We ran DFT (r2SCAN) on AuCu3-type YbSn3 and found that its volumetric mass density is 8.56 g cm⁻³, its E_hull (compound itself excluded from the hull) is -13 meV atom⁻¹ and its cohesive energy E_c is 3.37 eV/atom.
When orthorhombic LiMgInO3 (Imm2, No. 44) is calculated with DFT (r2SCAN), the volumetric mass density is 5.25 g cm⁻³, the E_hull (compound itself excluded from the hull) is 14 meV atom⁻¹ and the cohesive energy E_c is 4.65 eV/atom.
When cubic HoRu3C (Pm-3m, No. 221) is calculated with DFT (r2SCAN), the volumetric mass density is 11.38 g cm⁻³, the E_hull (compound itself excluded from the hull) is -20 meV atom⁻¹ and the density of states at the Fermi level is 0.44 per eV per atom.
When MgZn3O4 (Cm) is calculated with DFT (r2SCAN), the volumetric mass density is 5.00 g cm⁻³, the E_hull (compound itself excluded from the hull) is 25 meV atom⁻¹ and the cohesive energy E_c is 4.13 eV/atom.
We ran hybrid DFT (HSE06) on monoclinic Sr2DyMoO6 (P21/c, No. 14) and found that its volumetric mass density is 6.36 g cm⁻³ and its E_hull (compound itself excluded from the hull) is 4 meV atom⁻¹.
We ran DFT (r2SCAN) on cubic BaPtGe (P213, No. 198) and found that its volumetric mass density is 8.59 g cm⁻³, its E_hull (compound itself excluded from the hull) is -177 meV atom⁻¹, its cohesive energy E_c is 4.89 eV/atom and its density of states at the Fermi level is 0.21 per eV per atom.
When orthorhombic Ag8GeS6 is calculated with DFT (r2SCAN), the volumetric mass density is 6.20 g cm⁻³, the E_hull (compound itself excluded from the hull) is -23 meV atom⁻¹ and the cohesive energy E_c is 3.20 eV/atom. Experiment gives it a density of 6.2 g/cm³ (argyrodite, orthorhombic, specific gravity of mineral).
When orthorhombic ZnIn2SnO6 (Ibca, No. 73) is calculated with DFT (r2SCAN), the volumetric mass density is 6.83 g cm⁻³, the E_hull (compound itself excluded from the hull) is 29 meV atom⁻¹ and the cohesive energy E_c is 4.41 eV/atom.